Simulation summary

formula & case & theory & remark & ΔBE(N 1s) vs. N bonded to 2 C and Zr in Zr(NEtMe)4(g) [eV] & initial-state part of the N 1s shift (relative to N bonded to 2 C and Zr in gaseous Zr(NEtMe)4) [eV] & final-state (screening) part of the N 1s shift (relative to N bonded to 2 C and Zr in gaseous Zr(NEtMe)4) [eV] \\
\hline
amorphous SiO2 with 4.1 OH per nm² & N atom (in C12H34N4Zr; bonded to H, 2 C and Zr) of reacted Zr(NEtMe)4 (turned into C12H34N4Zr (with H2 from the slab, on O)), coverage 0.69 per nm² & r2SCAN ΔSCF on r2SCAN+rVV10 geometries & not checked against measurements; one small patch, and a learned potential made the glass; the surface is metastable, as it has a lower form; other products may be lower & 3.38 & 3.20 & 0.18 \\